At the PBE0-D3(BJ)//ωB97X-D3(BJ) level, the gas-phase ligand exchange Ru(MeCp)2 + AlCl3 → Ru(MeCp)Cl + Al(MeCp)Cl2 (remark: not checked against measurements) shows a ΔH of reaction at 298 K of 232.7 kJ/mol.
According to ωB97M-V//ωB97X-D3(BJ), the reaction of Ir(OH)$_{2}$F$_{4}$ with H$_{2}$O to form Ir(OH)$_{3}$F$_{3}$ and HF in the gas phase (remark: this method missed its lab check on transition metals' reaction enthalpies; strong spin-orbit coupling is left out) has a ΔH of reaction at 298 K of -22.9 kJ/mol, a Gibbs free energy of the products relative to the reactants at 100 °C and 1 bar of -14.3 kJ/mol, a Gibbs free energy of the products relative to the reactants at 200 °C and 1 bar of -12.0 kJ/mol, a Gibbs free energy of the products relative to the reactants at 300 °C and 1 bar of -9.9 kJ/mol and a Gibbs free energy of the products relative to the reactants at 400 °C and 1 bar of -7.8 kJ/mol.
At the r2SCAN-D4//ωB97X-D3(BJ) level, the gas-phase addition RuO4 + HF → RuO3(OH)F (remark: not checked against measurements; a species has a lower, rearranged form) shows a ΔH of reaction at 298 K of 68.1 kJ/mol.
According to ωB97M-V//ωB97X-D3(BJ), the gas-phase silylation MoHCp(CO)3 + Si2H6 → Mo(SiH3)Cp(CO)3 + SiH4 (remark: not checked against measurements) has a ΔH of reaction at 298 K of -43.9 kJ/mol, a Gibbs free energy of the products relative to the reactants at 100 °C and 1 bar of -33.5 kJ/mol, a Gibbs free energy of the products relative to the reactants at 200 °C and 1 bar of -30.5 kJ/mol, a Gibbs free energy of the products relative to the reactants at 300 °C and 1 bar of -27.4 kJ/mol and a Gibbs free energy of the products relative to the reactants at 400 °C and 1 bar of -24.2 kJ/mol.
According to PW6B95-D3(BJ)//ωB97X-D3(BJ), the gas-phase protolysis Cu(P(CH3)3)Cp + HCl → Cu(P(CH3)3)Cl + CpH (remark: the same calculation in ωB97M-V missed its lab check on transition metals' reaction enthalpies) has a ΔH of reaction at 298 K of -46.0 kJ/mol.
According to ωB97M-V//ωB97X-D3(BJ), the gas-phase reaction MoH2Cp2 + SiCl(OSiH3)3 → MoHCp2Cl + SiH(OSiH3)3 (second reactant: a molecular model of a chloride; surface modeled: silica) (remark: not checked against measurements) has a ΔH of reaction at 298 K of 44.8 kJ/mol, a Gibbs free energy of the products relative to the reactants at 100 °C and 1 bar of 47.4 kJ/mol, a Gibbs free energy of the products relative to the reactants at 200 °C and 1 bar of 47.7 kJ/mol, a Gibbs free energy of the products relative to the reactants at 300 °C and 1 bar of 47.9 kJ/mol and a Gibbs free energy of the products relative to the reactants at 400 °C and 1 bar of 48.1 kJ/mol.
According to CCSD(T)//ωB97X-D3(BJ), the vapor-phase ligand metathesis of WOF$_{4}$ with SiH$_{2}$Cl$_{2}$ giving WH(O)F$_{3}$ and SiHCl$_{2}$F (remark: not checked against measurements) has a ΔH of reaction at 298 K of -14.2 kJ/mol.
According to CCSD(T)//ωB97X-D3(BJ), the abstraction reaction Si(CH$_{3}$)$_{4}$ + NH$_{2}$ → Si(CH$_{2}$)(CH$_{3}$)$_{3}$ + NH$_{3}$ in the gas phase has a ΔH of reaction at 298 K of -24.0 kJ/mol.
According to PW6B95-D3(BJ)//ωB97X-D3(BJ), the gas-phase insertion ScCp2Cl + SiF2 → Sc(SiClF2)Cp2 (remark: the same calculation in ωB97M-V missed its lab check on transition metals' reaction enthalpies; the bond is only partly broken in the product) has a ΔH of reaction at 298 K of -100.1 kJ/mol.
According to PW6B95-D3(BJ)//ωB97X-D3(BJ), the gas-phase ligand exchange Rh(C2H4)2(acac) + SiH2Cl2 → Rh(C2H4)2Cl + SiH2ClOC(CH3)(CHC(CH3)(O)) (acac: acetylacetonate) (remark: not checked against measurements) has a ΔH of reaction at 298 K of 63.0 kJ/mol.
According to r2SCAN-D4//ωB97X-D3(BJ), the reaction of SiH$_{2}$Br$_{2}$ with H$_{2}$ to form SiH$_{3}$Br and HBr in the gas phase has a ΔH of reaction at 298 K of 80.2 kJ/mol.
According to r2SCAN-D4//ωB97X-D3(BJ), the reaction of Hf(CH$_{3}$O)$_{3}$F with HF to form Hf(CH$_{3}$O)$_{2}$F$_{2}$ and CH$_{3}$OH in the gas phase (remark: the same calculation in ωB97M-V missed its lab check on transition metals' reaction enthalpies) has a ΔH of reaction at 298 K of -46.6 kJ/mol.
According to CCSD(T)//ωB97X-D3(BJ), the gas-phase protolysis InF3 + CH3C(O)OH → In(CH3C(O)O)F2 + HF has a ΔH of reaction at 298 K of -81.6 kJ/mol.
According to PBE0-D3(BJ)//ωB97X-D3(BJ), the gas-phase oxidative-addition pathway from RhH(PF$_{3}$)$_{3}$ + CH$_{4}$ to RhH$_{2}$(CH$_{3}$)(PF$_{3}$)$_{3}$ (remark: the same calculation in ωB97M-V missed its lab check on transition metals' reaction enthalpies) has a ΔH of reaction at 298 K of 44.2 kJ/mol.
According to r2SCAN-D4//ωB97X-D3(BJ), the gas-phase abstraction Co(Me-amd)2 + CH3 → Co(CH3NC(CH2)NCH3)(Me-amd) + CH4 (Me-amd: N,N'-dimethylacetamidinate) (remark: the same calculation in ωB97M-V missed its lab check on transition metals' reaction enthalpies; a ground state's spin is unsure) has a ΔH of reaction at 298 K of -33.2 kJ/mol.
According to CCSD(T)//ωB97X-D3(BJ), the gas-phase reaction of SiF$_{2}$(CH$_{3}$)(N(CH$_{3}$)$_{2}$) with HF giving SiF$_{3}$N(CH$_{3}$)$_{2}$ and CH$_{4}$ has a ΔH of reaction at 298 K of -146.6 kJ/mol.
At the ωB97M-V//ωB97X-D3(BJ) level, the abstraction reaction SiH$_{2}$I$_{2}$ + SiCl$_{3}$ → SiH$_{2}$I + SiCl$_{3}$I in the gas phase shows a ΔH of reaction at 298 K of -2.6 kJ/mol, a Gibbs free energy of the products relative to the reactants at 100 °C and 1 bar of -2.6 kJ/mol, a Gibbs free energy of the products relative to the reactants at 200 °C and 1 bar of -2.7 kJ/mol, a Gibbs free energy of the products relative to the reactants at 300 °C and 1 bar of -2.8 kJ/mol and a Gibbs free energy of the products relative to the reactants at 400 °C and 1 bar of -3.0 kJ/mol.
At the PW6B95-D3(BJ)//ωB97X-D3(BJ) level, the gas-phase insertion Pt(MeCp)(CH3)3 + SiHCl → Pt(SiHClCH3)(MeCp)(CH3)2 (remark: the same calculation in ωB97M-V missed its lab check on transition metals' reaction enthalpies) shows a ΔH of reaction at 298 K of -334.0 kJ/mol.
At the CCSD(T)//ωB97X-D3(BJ) level, the protonolysis reaction PtCl2(CO)2 + (CH3)2NNH2 → Pt(CH3N(CH3)NH)Cl(CO)2 + HCl in the gas phase (remark: the same calculation in ωB97M-V missed its lab check on transition metals' reaction enthalpies) shows a ΔH of reaction at 298 K of 38.6 kJ/mol.
According to PBE0-D3(BJ)//ωB97X-D3(BJ), the abstraction reaction RhH(PF$_{3}$)$_{4}$ + NH$_{2}$ → Rh(PF$_{3}$)$_{4}$ + NH$_{3}$ in the gas phase (remark: the same calculation in ωB97M-V missed its lab check on transition metals' reaction enthalpies) has a ΔH of reaction at 298 K of -126.0 kJ/mol.
According to ωB97M-V//ωB97X-D3(BJ), the vapor-phase ligand metathesis of TaH(CH$_{3}$)$_{3}$Cl with BH$_{3}$ giving TaH$_{2}$(CH$_{3}$)$_{3}$ and BH$_{2}$Cl (remark: not checked against measurements) has a ΔH of reaction at 298 K of 78.0 kJ/mol, a Gibbs free energy of the products relative to the reactants at 100 °C and 1 bar of 66.6 kJ/mol, a Gibbs free energy of the products relative to the reactants at 200 °C and 1 bar of 63.8 kJ/mol, a Gibbs free energy of the products relative to the reactants at 300 °C and 1 bar of 61.0 kJ/mol and a Gibbs free energy of the products relative to the reactants at 400 °C and 1 bar of 58.2 kJ/mol.
According to PBE0-D3(BJ)//ωB97X-D3(BJ), the gas-phase ligand exchange Sc(N(CH3)2)3 + Zn(C2H5)2 → Sc(N(CH3)2)2(C2H5) + Zn(N(CH3)2)(C2H5) (remark: not checked against measurements) has a ΔH of reaction at 298 K of 76.0 kJ/mol.
At the CCSD(T)//ωB97X-D3(BJ) level, the gas-phase protolysis WHF5 + H2 → WH2F4 + HF (remark: the same calculation in ωB97M-V missed its lab check on transition metals' reaction enthalpies) shows a ΔH of reaction at 298 K of 71.3 kJ/mol.
At the PW6B95-D3(BJ)//ωB97X-D3(BJ) level, the gas-phase oxidative addition CuCp + SiH2Cl2 → CuH(SiHCl2)Cp (remark: the same calculation in ωB97M-V missed its lab check on transition metals' reaction enthalpies; a species has a lower, rearranged form; a species is a high-lying triplet, not what would really form) shows a ΔH of reaction at 298 K of 148.1 kJ/mol.
At the PW6B95-D3(BJ)//ωB97X-D3(BJ) level, the reaction of YCl$_{3}$ with CH$_{3}$OH to form Y(CH$_{3}$O)Cl$_{2}$ and HCl in the gas phase (remark: the same calculation in ωB97M-V missed its lab check on transition metals' reaction enthalpies) shows a ΔH of reaction at 298 K of 30.0 kJ/mol.
According to PBE0-D3(BJ)//ωB97X-D3(BJ), the abstraction reaction Ga(C$_{2}$H$_{5}$)$_{3}$ + CF$_{3}$ → Ga(C$_{2}$H$_{4}$)(C$_{2}$H$_{5}$)$_{2}$ + CHF$_{3}$ in the gas phase has a ΔH of reaction at 298 K of -65.9 kJ/mol.
At the ωB97M-V//ωB97X-D3(BJ) level, the protolysis of Sb(N(CH$_{3}$)$_{2}$)3 by CH$_{3}$OH in the gas phase, giving Sb(N(CH$_{3}$)$_{2}$)2(CH$_{3}$O) and HN(CH$_{3}$)$_{2}$ shows a ΔH of reaction at 298 K of -32.5 kJ/mol, a Gibbs free energy of the products relative to the reactants at 100 °C and 1 bar of -37.1 kJ/mol, a Gibbs free energy of the products relative to the reactants at 200 °C and 1 bar of -38.6 kJ/mol, a Gibbs free energy of the products relative to the reactants at 300 °C and 1 bar of -40.2 kJ/mol and a Gibbs free energy of the products relative to the reactants at 400 °C and 1 bar of -41.7 kJ/mol.
According to PBE0-D3(BJ)//ωB97X-D3(BJ), the gas-phase addition of SiH$_{4}$ to Mo((CH$_{3}$)$_{3}$CN)2(N(CH$_{3}$)$_{2}$)2 giving Mo((CH$_{3}$)$_{3}$CNH)((CH$_{3}$)$_{3}$CN)(N(CH$_{3}$)$_{2}$)2(SiH$_{3}$) (remark: not checked against measurements) has a ΔH of reaction at 298 K of 20.1 kJ/mol.
According to r2SCAN-D4//ωB97X-D3(BJ), the gas-phase ligand exchange TiH2CpCl + SiH4 → TiH3Cp + SiH3Cl (remark: not checked against measurements) has a ΔH of reaction at 298 K of 139.0 kJ/mol.
At the ωB97M-V//ωB97X-D3(BJ) level, the gas-phase protolysis Al(C2H5)3 + HBr → Al(C2H5)2Br + C2H6 shows a ΔH of reaction at 298 K of -183.1 kJ/mol, a Gibbs free energy of the products relative to the reactants at 100 °C and 1 bar of -184.0 kJ/mol, a Gibbs free energy of the products relative to the reactants at 200 °C and 1 bar of -184.4 kJ/mol, a Gibbs free energy of the products relative to the reactants at 300 °C and 1 bar of -184.7 kJ/mol and a Gibbs free energy of the products relative to the reactants at 400 °C and 1 bar of -184.8 kJ/mol.
According to ωB97M-V//ωB97X-D3(BJ), the gas-phase ligand-exchange reaction IrCl3 + Al(C2H5)3 → Ir(C2H5)Cl2 + Al(C2H5)2Cl (remark: not checked against measurements; a species has a lower, rearranged form; strong spin-orbit coupling is left out) has a ΔH of reaction at 298 K of -191.8 kJ/mol, a Gibbs free energy of the products relative to the reactants at 100 °C and 1 bar of -194.2 kJ/mol, a Gibbs free energy of the products relative to the reactants at 200 °C and 1 bar of -195.1 kJ/mol, a Gibbs free energy of the products relative to the reactants at 300 °C and 1 bar of -196.1 kJ/mol and a Gibbs free energy of the products relative to the reactants at 400 °C and 1 bar of -197.1 kJ/mol.
According to PBE0-D3(BJ)//ωB97X-D3(BJ), the vapor-phase ligand metathesis of Sc(C$_{2}$H$_{5}$)$_{2}$Br with Zn(C$_{2}$H$_{5}$)$_{2}$ giving Sc(C$_{2}$H$_{5}$)$_{3}$ and Zn(C$_{2}$H$_{5}$)Br (remark: not checked against measurements) has a ΔH of reaction at 298 K of 67.5 kJ/mol.